optB88-vdW on rev-vdW-DF2 geometries run on bare NiAl(110), ordered monolayer of the phosphonic acid C11H25O4P (R-PO(OH)2 → RPO3H* + ½ H2, R = 11-hydroxyundecyl) (remark: this kind of calculation missed its lab check) finished: surface coverage giving the lowest energy per molecule, out of 3.46 and 4.33 = 4.33 molecules/nm²
optB88-vdW on rev-vdW-DF2 geometries run on bare (10-10) surface of AlN, ordered monolayer of the phosphonic acid C11H26NO3P (R-PO(OH)2 → RPO3H* + H*, R = 11-aminoundecyl, H* on a surface anion) (remark: this kind of calculation missed its lab check; at one density or more, protons moved, so the layer isn't quite the equation's product; at one density or more, the molecules pull a cation off the surface, and may etch it) finished: grafting density σ with minimum energy per molecule (σ = 2.59, 3.24 or 4.32) = 3.24 molecules/nm²
rev-vdW-DF2 run on bare Cu(100), ordered monolayer of the thiol C11H25NS (R-SH → RS* + ½ H2, R = 11-aminoundecyl) (remark: this kind of calculation missed its lab check; without the metal adatoms that real thiolates bind) finished: grafting density σ with minimum energy per molecule (σ = 3.94, 4.51 or 5.26) = 3.94 molecules/nm²
BEEF-vdW on rev-vdW-DF2 geometries run on uncovered (10-10) surface of hexagonal wurtzite-type ZnO, ordered monolayer of the amine C18H39N (R-NH2 → RNH2*, R = octadecyl) (remark: this kind of calculation missed its lab check) finished: grafting density σ with minimum energy per molecule (σ = 2.98, 3.98 or 4.47) = 2.98 molecules/nm²
r²SCAN+rVV10 on rev-vdW-DF2 geometries run on bare Al(111) surface, ordered monolayer of the phosphonic acid C8H19O3P (R-PO(OH)2 → RPO3H* + ½ H2, R = octyl) (remark: this kind of calculation missed its lab check) finished: grafting density σ with minimum energy per molecule (σ = 3.63, 4.15 or 4.84) = 3.63 molecules/nm²
BEEF-vdW on rev-vdW-DF2 geometries run on bare (110) surface of RuAl, ordered monolayer of the carboxylic acid C19H38O2 (R-COOH → RCOO* + ½ H2, R = octadecyl) (remark: this kind of calculation missed its lab check; r2SCAN+rVV10's magnetism here may be an artefact) finished: grafting density σ with minimum energy per molecule (σ = 3.19, 3.99 or 5.32) = 3.99 molecules/nm²
rev-vdW-DF2 run on bare CoSi2(111), ending in a Si-Co-Si trilayer, ordered monolayer of the amine C10H6F17N (R-NH2 → RNH2*, R = 1H,1H,2H,2H-perfluorodecyl) (remark: this kind of calculation missed its lab check) finished: grafting density σ with minimum energy per molecule (σ = 2.34, 2.73 or 3.28) = 2.34 molecules/nm²
rev-vdW-DF2 run on bare (100) surface of MgO, ordered monolayer of the amine C6H7N (R-NH2 → RNH2*, R = phenyl) (remark: this kind of calculation missed its lab check; at one density or more, not every molecule is bonded to the surface) finished: grafting density σ with minimum energy per molecule (σ = 3.25, 3.79 or 4.55) = 3.25 molecules/nm²
r²SCAN+rVV10 on rev-vdW-DF2 geometries run on bare rutile SnO2(110), ordered monolayer of the thiol C6HF5S (R-SH → RS* + H*, R = pentafluorophenyl, H* on a surface anion) (remark: this kind of calculation missed its lab check; sensitive to the slab's thickness) finished: grafting density σ with minimum energy per molecule (σ = 1.86, 2.33 or 3.11) = 1.86 molecules/nm²
optB88-vdW on rev-vdW-DF2 geometries run on bare Ru(0001) surface, ordered monolayer of the alcohol C10H5F17O (R-OH → RO* + ½ H2, R = 1H,1H,2H,2H-perfluorodecyl) (remark: this kind of calculation missed its lab check) finished: grafting density σ with minimum energy per molecule (σ = 2.27, 2.65 or 3.17) = 2.65 molecules/nm²
r²SCAN+rVV10 on rev-vdW-DF2 geometries run on hydroxylated α-Al2O3(0001), with 15.3 bridging OH per nm², ordered monolayer of the aminosilane C15H33NSi (O-H* + R-SiMe2(NMe2) → O-SiMe2R* + HNMe2, R = undec-10-enyl) (remark: this kind of calculation missed its lab check) finished: grafting density σ with minimum energy per molecule (σ = 2.04, 2.56 or 3.41) = 2.04 molecules/nm²
r²SCAN+rVV10 on rev-vdW-DF2 geometries run on H-terminated Si(110) (one H per surface Si atom), ordered monolayer of the alkyne C8H6 (Si-H* + R-C≡CH → Si-CH=CHR*, R = phenyl) (remark: this kind of calculation missed its lab check) finished: surface coverage giving the lowest energy per molecule, out of 3.19 and 4.79 = 4.79 molecules/nm²
rev-vdW-DF2 run on bare Pt(111), ordered monolayer of the sulfonic acid C6H6O3S (R-SO3H → RSO3* + ½ H2, R = phenyl) (remark: this kind of calculation missed its lab check; at one density or more, includes a rearrangement of the surface) finished: grafting density σ with minimum energy per molecule (σ = 3.75, 4.28 or 5) = 5.00 molecules/nm²
rev-vdW-DF2 run on bare Re(0001) surface, ordered monolayer of the amine C8H19N (R-NH2 → RNH2*, R = octyl) (remark: this kind of calculation missed its lab check) finished: grafting density σ with minimum energy per molecule (σ = 3.81, 4.36 or 5.08) = 3.81 molecules/nm²
rev-vdW-DF2 run on pristine (-111) facet of monoclinic-phase ZrO2, ordered monolayer of the alcohol C10H5F17O (R-OH → RO* + H*, R = 1H,1H,2H,2H-perfluorodecyl, H* on a surface anion) (remark: this kind of calculation missed its lab check; at one density or more, protons moved, so the layer isn't quite the equation's product) finished: surface coverage giving the lowest energy per molecule, out of 2.25 and 3.38 = 2.25 molecules/nm²
r²SCAN+rVV10 on rev-vdW-DF2 geometries run on bare Ti(0001) surface, ordered monolayer of the carboxylic acid C11H5F17O2 (R-COOH → RCOO* + ½ H2, R = 1H,1H,2H,2H-perfluorodecyl) (remark: this kind of calculation missed its lab check; r2SCAN+rVV10's magnetism here may be an artefact; at one density or more, a carboxylate has bent over, and binds through its carbon too; at one density or more, without spin, though the layer may be magnetic) finished: grafting density σ with minimum energy per molecule (σ = 2.25, 2.69 or 3.37) = 2.25 molecules/nm²
BEEF-vdW on rev-vdW-DF2 geometries run on bare Nb(110) surface, ordered monolayer of the carboxylic acid C7H6O2 (R-COOH → RCOO* + ½ H2, R = phenyl) (remark: this kind of calculation missed its lab check; at one density or more, a carboxylate has bent over, and binds through its carbon too) finished: grafting density σ with minimum energy per molecule (σ = 3.72, 4.34 or 5.21) = 4.34 molecules/nm²
BEEF-vdW on rev-vdW-DF2 geometries run on bare tetragonal SrTiO3(001), TiO2-ended, ordered monolayer of the alcohol C8H18O (R-OH → RO* + H*, R = octyl, H* on a surface anion) (remark: this kind of calculation missed its lab check) finished: surface coverage giving the lowest energy per molecule, out of 3.3 and 4.95 = 3.30 molecules/nm²
BEEF-vdW on rev-vdW-DF2 geometries run on bare W(110) surface, ordered monolayer of the carboxylic acid C9H18O2 (R-COOH → RCOO* + ½ H2, R = octyl) (remark: this kind of calculation missed its lab check; at one density or more, a carboxylate has bent over, and binds through its carbon too) finished: grafting density σ with minimum energy per molecule (σ = 3.54, 4.04 or 4.72) = 3.54 molecules/nm²
rev-vdW-DF2 run on bare Co(0001), ordered monolayer of the phosphonic acid C12H27O3P (R-PO(OH)2 → RPO3H* + ½ H2, R = dodecyl) (remark: this kind of calculation missed its lab check) finished: grafting density σ with minimum energy per molecule (σ = 3.17, 3.81 or 4.76) = 4.76 molecules/nm²
rev-vdW-DF2 run on bare Ir(111), ordered monolayer of the amine C10H6F17N (R-NH2 → RNH2*, R = 1H,1H,2H,2H-perfluorodecyl) (remark: this kind of calculation missed its lab check) finished: grafting density σ with minimum energy per molecule (σ = 2.24, 2.62 or 3.14) = 2.62 molecules/nm²
BEEF-vdW on rev-vdW-DF2 geometries run on bare TiN(100), ordered monolayer of the carboxylic acid C12H22O2 (R-COOH → RCOO* + ½ H2, R = undec-10-enyl) (remark: this kind of calculation missed its lab check) finished: grafting density σ with minimum energy per molecule (σ = 3.2, 3.74 or 4.48) = 3.74 molecules/nm²
optB88-vdW on rev-vdW-DF2 geometries run on bare (10-10) surface of GaN, ordered monolayer of the thiol C4H10S (R-SH → RS* + H*, R = butyl, H* on a surface anion) (remark: this kind of calculation missed its lab check) finished: grafting density σ with minimum energy per molecule (σ = 2.43, 3.04 or 4.06) = 3.04 molecules/nm²
rev-vdW-DF2 run on bare β-Mo2N(001), ordered monolayer of the thiol C12H26S (R-SH → RS* + ½ H2, R = dodecyl) (remark: this kind of calculation missed its lab check; r2SCAN+rVV10's magnetism here may be an artefact) finished: surface coverage giving the lowest energy per molecule, out of 3.69 and 5.54 = 3.69 molecules/nm²